crystal & symmetry & system & functional & remark & result \\
\hline
HfNb2Sn & P21/m & (010) surface, 3.6 Å film & SCAN+rVV10 & doubtful: it includes the strain energy of another functional's geometry & surface formation energy 2.20 J/m2 \\
Rb$_{2}$CrH$_{5}$ & P4/mmm, #123 & - & revM11 & not the ground state & calculated largest gap near E$_{F}$ 7.905 eV; calculated E$_{LUMO}$ − E$_{HOMO}$ 7.905 eV; maximum local spin moment 3.091 μ_B \\
Cd5ZnO6 & C2/m & (010) surface, 4.9 Å film & HISS & - & calculated lowest direct bandgap 0.804 eV \\
CdZn$_{4}$S$_{2}$Te$_{3}$ & R3m, #160 & - & r²SCAN & - & calculated lowest direct bandgap 0.890 eV \\